DFT results

[DFT (LDA)] PtRh2Mg6 [P-3m1], substitutional Ni impurity at the Rh site, on 1 of 8 sublattice sites: mean density of states in a window of roughly ±0.4 eV centred on EF = 0.360 states/eV per atom
[mBEEF] SnAuSb [F-43m]: mean density of states in a window of roughly ±0.4 eV centred on EF = 0.363 states/eV per atom
[DFT-r2SCAN] Hf4BaS8 [R-3m], substitutional N impurity at the S site (site 2 of 2), on 1 of 16 sublattice sites: mean density of states in a window of roughly ±0.4 eV centred on EF = 0.291 states/eV per atom
[HSE12] Al5NiMo2 [P4/mmm], neutral Ni-on-Al antisite defect (next to 8 Al and 4 Mo), 32-atom supercell: mean density of states in a window of roughly ±0.4 eV centred on EF = 0.362 states/eV per atom
[v2-sregTM] AlTaTiC [P-6m2]: mean density of states in a window of roughly ±0.4 eV centred on EF = 0.335 states/eV per atom
[DFT-r2SCAN] Nb3Ta2HfN6 [P-6m2]: mean density of states in a window of roughly ±0.4 eV centred on EF = 0.213 states/eV per atom
[DFT-HSE06] Ag4Zn3 [P6/mmm] (remark: doubtful: the cell's symmetry or starting geometry may have kept it from a lower structure): mean density of states in a window of roughly ±0.4 eV centred on EF = 0.298 states/eV per atom
[DFT-r2SCAN] D03 Mn3Si, substitutional Re impurity at the Mn site (next to 4 Mn and 4 Si), on 1 of 24 sublattice sites: mean density of states in a window of roughly ±0.4 eV centred on EF = 0.664 states/eV per atom, spin polarization near EF = 22.20 %, total spin magnetic moment of the cell = 55.7 μ_B, maximum local spin moment = 2.936 μ_B
[DFT-HSE06] Fe3Cr3GeAs2 [P31m]: mean density of states in a window of roughly ±0.4 eV centred on EF = 0.291 states/eV per atom, spin polarization near EF = 15.65 %, maximum local spin moment = 3.620 μ_B
[HISS] AgRuY2C [P4/mmm]: mean density of states in a window of roughly ±0.4 eV centred on EF = 0.363 states/eV per atom
[DFT-HSE06] InZn2Y2 [P4/mbm]: mean density of states in a window of roughly ±0.4 eV centred on EF = 0.544 states/eV per atom
[BLYP] Rh6ZrGe4 [P-6m2], neutral C in an interstitial position, 33-atom supercell: mean density of states in a window of roughly ±0.4 eV centred on EF = 0.453 states/eV per atom